Simulation summary

Calculations on Co3Zn in Pm-3m, #221 with PBE yield a formation energy of 0.08 eV/atom.